DFT results

PBEsol run on SrScTe3 (space group C2/m, No. 12) finished: bulk modulus = 28 GPa
r2SCAN+SOC run on Ca2TaN3 (space group C2/c, No. 15) finished: atomic volume = 15 A^3/atom
HSE06 run on Pt3Cu2Ga (space group P2/m, No. 10) finished: calculated energy gap = 0.0 eV
PBEsol run on ordered Zn0.5Cd0.5O (space group P4/mmm, No. 123), +2.4% [001] uniaxial strain finished: near-Fermi-level density of states (DOS, window half-width ≈ 0.2 eV) = 0.082 states/eV per atom, E_strain = 2.531 meV per atom, σ_uniaxial (tensile > 0) = 2.872 GPa
PBEsol run on ordered MgS0.6Se0.2Te0.2 (space group Imm2, No. 44) finished: atomic volume = 25 A^3/atom
r2SCAN+D3(BJ)-ATM run on HfTa2Mo3C6 (space group P4/mmm, No. 123) finished: calculated energy gap = 0.0 eV
PBEsol run on Ba3SiO (space group Imma, No. 74) finished: lowest optical-branch frequency at the BZ center (negative for an imaginary mode) = 14.56 1/cm
r²SCAN run on AgBSe2 (space group C2/m) finished: near-Fermi-level density of states (DOS, window half-width ≈ 0.4 eV) = 0.290 states/eV per atom, highest phonon frequency at q = 0 for the cell used in the calculation = 992.8 1/cm
WC run on Mn5NiSn2N2 (space group I4/mmm, No. 139) finished: calculated energy gap = 0.0 eV
PBEsol run on Gd3KNa2S6 (space group C2/m, No. 12) finished: average of the 6 shortest interatomic distances from the K site = 3.038 Å
LDA run on ordered In0.75Al0.25As0.75P0.25 (space group R3m, No. 160) finished: atomic volume = 26 A^3/atom
HSE06 run on Rb2SF4Cl2 (space group I4/mmm, No. 139), lattice fixed to that of Cs2SF4Cl2 finished: calculated energy gap = 3.2 eV
PBEsol run on ordered Ga0.4Al0.2In0.4Sb (space group R3m, No. 160) finished: atomic volume = 31 A^3/atom
DD-RSH-CAM run on MgAs2 (space group I4_122, No. 98), at p = 4 GPa finished: calculated smallest valence-to-conduction band gap at the same k-point = 1.472 eV
WC run on Ca3InO (space group Pm-3m), at 2 GPa finished: calculated energy gap = 0.0 eV
MS0 run on PbTe (space group P6_3/mmc, No. 194) (remark: doubtful: the gap is so narrow that the bands may be crossed or inverted) finished: calculated smallest valence-to-conduction band gap at the same k-point = 0.083 eV; vs experiment: PbTe (rocksalt, Fm-3m): smallest direct gap 0.32 eV (300 K, direct)